Relaxed structures from a DFT study of N on O's site next to Si on La's site in La2O3 (P-3m1); on the O site with 6 La at 2.73 Å

They can include metastable forms, forms that only their symmetry keeps from distorting, and reference structures, such as a clean host or a free molecule. Many lattices were held, and may come from another functional. Learned potentials proposed many of the starting structures, and made any amorphous part.

A supercell with the defect (47 La, 1 N, 71 O and 1 Si atoms, charge -2), relaxed in r2SCAN:
120
Lattice="0 13.6321 0 11.8057 -6.816 0 0 -6.816 -12.254" pbc="T T T"
O 4.292 -7.059 -12.187
O 7.939 -6.866 -12.221
O 5.899 -3.409 -12.221
O 1.935 -2.934 -12.198
O 0.004 0.01 -12.229
O 7.882 0.005 -12.246
La 3.903 -4.53 -10.85
La 0.054 -4.524 -10.778
La 5.928 -1.166 -10.776
La 9.891 -1.131 -10.772
La 2.013 5.777 -10.807
La 5.926 -7.968 -10.732
La 9.848 -7.957 -10.745
La 7.859 -4.563 -10.749
La 11.796 -4.531 -10.722
La 1.959 -1.07 -10.718
La 7.889 2.218 -10.738
La 3.956 2.295 -10.726
O 7.918 -9.169 -10.104
O 9.844 -5.68 -10.066
O 5.883 -5.648 -10.088
O 3.945 -2.256 -10.104
O 7.909 -2.302 -10.123
O 5.907 1.124 -10.091
O 1.971 1.247 -10.084
O 9.877 1.154 -10.072
O 0.063 4.541 -10.099
O 11.793 -9.076 -10.029
O 1.998 -5.6 -10.01
O 3.919 4.533 -10.045
O 5.975 -1.178 -8.384
O 1.981 5.778 -8.36
O 9.781 -7.969 -8.317
O 5.933 -7.946 -8.266
O 3.954 -4.509 -8.326
O 7.857 -4.547 -8.28
O 9.858 -1.14 -8.307
O 7.885 2.232 -8.291
O 0 -4.537 -8.231
O 1.952 -1.058 -8.217
O 0.002 2.258 -8.24
O 3.949 2.267 -8.238
La 5.869 -5.666 -7.656
La 7.91 -2.27 -7.662
La 3.958 -2.229 -7.666
La 0.069 4.568 -7.664
La 11.78 -9.062 -7.63
La 9.827 -5.706 -7.624
La 5.906 1.077 -7.627
La 9.854 1.116 -7.638
La 7.857 4.496 -7.643
La 3.898 4.578 -7.638
La 2.01 8.005 -7.637
La 1.993 1.197 -7.545
O 4.207 -0.165 -6.251
O 1.953 3.698 -6.284
O 3.939 6.877 -6.168
O 11.554 -6.926 -6.139
O 7.866 -6.82 -6.066
O 5.864 -3.381 -6.075
O 9.85 -3.447 -6.081
O 1.994 -3.331 -6.104
O 7.891 -0.064 -6.148
O 11.787 -0.065 -6.07
O 5.912 3.377 -6.1
O 9.797 3.4 -6.097
O 2.014 1.168 -4.922
La 1.907 -1.116 -4.651
La 9.775 -7.983 -4.636
La 7.861 -4.559 -4.606
La 11.778 -4.621 -4.638
La 3.919 -4.469 -4.606
La 5.908 -1.177 -4.635
La 9.879 -1.197 -4.597
La 7.867 2.234 -4.611
La 4.015 2.317 -4.594
La 11.782 2.266 -4.62
La 1.928 5.705 -4.649
La 5.883 5.706 -4.622
O 5.927 1.079 -3.989
O 9.835 1.092 -3.962
O 7.786 4.492 -3.96
O 11.8 4.529 -3.956
O 3.901 4.604 -4.017
O 1.97 8.006 -3.998
O 5.868 7.971 -3.954
O 9.821 -5.683 -3.921
O 7.915 -2.3 -3.949
O 3.823 -2.172 -3.875
O 0.024 4.394 -3.89
O 4.098 2.381 -2.278
O 7.83 -4.543 -2.155
O 5.94 -1.189 -2.213
O 9.898 -1.183 -2.155
O 7.862 2.222 -2.152
O 11.788 2.233 -2.198
O 9.728 5.607 -2.244
O 1.927 5.743 -2.245
O 5.867 5.696 -2.155
O 3.924 9.16 -2.189
O 1.716 -0.644 -2.137
O 0.291 1.831 -2.123
La 9.797 -5.766 -1.503
La 7.891 -2.285 -1.513
La 3.903 -2.163 -1.474
La 5.832 1.096 -1.533
La 9.845 1.09 -1.504
La 0.091 4.452 -1.481
La 3.859 4.531 -1.541
La 7.803 4.495 -1.528
La 11.729 4.539 -1.515
La 1.975 7.987 -1.526
La 5.847 7.981 -1.505
Si 1.158 0.677 -1.114
N 11.638 6.719 -0.153
O 9.967 -3.466 -0.069
O 1.981 10.352 -0.126
O 9.87 3.373 -0.018
O 3.904 6.923 -0.024
O 5.863 10.226 -0.001
